Computed values

## free-standing (100) slab of polar orthorhombic (Pca21) ZrO2 with 6 cation layers, polar axis c, bare 1×2 supercell (51 Å²), 1 La_Zr and 1 F_O in the outermost cation layer
LDA on r²SCAN+rVV10 geometries results
remark: the same calculation in r2SCAN+rVV10 missed its lab check; the doped film is only metastable
seg. energy w.r.t. mid-film (negative means favorable): -1.920 eV per La

## amorphous indium gallium oxide with an atomic In:Ga ratio of 1:5, O atom (bonded to 1 In and 2 Ga; 3.55 Å from the defect) at interstitial H (charge +1; as a hydroxyl; nearest metals Ga at 2.3 Å, Ga at 2.5 Å, Ga at 2.7 Å, In at 2.9 Å and In at 3.1 Å)
r2SCAN meta-GGA results
remark: not checked against measurements; a learned potential made the glass; without the cell's charged background, about 0.2 eV higher per unit of positive charge; with the core hole its sign may differ
initial-state O 1s core-level shift (CLS) from the mean O binding energy in the defect-free film: 0.17 eV
initial-state O 1s core-level binding energy shift relative to the same atom in the defect-free structure: 0.36 eV